Simulation summary

According to DFT-PBEsol, PdAu3Sn6 [No. 156] has a cell volume per atom of 23.1 Å3/atom.

At the DFT (LDA) level, Pb3Si4C2Ge5 [No. 160] shows a cell volume per atom of 21.6 Å3/atom.

At the CHGNet 0.3.0 (machine-learned potential) level, Pb2FeWO6 [Fm-3m] shows a cell volume per atom of 13.5 Å3/atom.

At the DFT-HSE06 level, SrSiF6 [No. 148] (remark: doubtful: it relaxed to a cell whose proportions differ from the given one's by over 8%) shows a cell volume per atom of 16.1 Å3/atom.